Computed values

(0001)-oriented wurtzite Al0.67Sc0.33N between shorted (110)-oriented tungsten electrodes, 8 cation planes thick, ordered alloy with zigzag chains of the rarer cation, bcc W strained to fit the film, abrupt single-domain model, with 1/3 N removed for each outermost cation at its top interface, polarized toward the top interface
functional: PBEsol on r2SCAN+rVV10 geometries
remark: not checked against measurements; includes any change in the interface's reconstruction
energy change from the stoichiometric interface (relative to N2 at 0 K, uncorrected): 2.72 eV per N removed

a-Ga2O3, O atom (bonded to 3 Ga; 2.97 Å from the defect) at an O vacancy (charge +2; the missing O was bonded to 3 Ga; nearest metals Ga at 2.4 Å, Ga at 2.7 Å, Ga at 2.8 Å, Ga at 3.0 Å and Ga at 3.0 Å)
functional: HSE06 on r2SCAN geometries
remark: such values missed their lab check; a learned potential made the glass
¹⁷O quadrupolar coupling constant C_Q: 6.14 MHz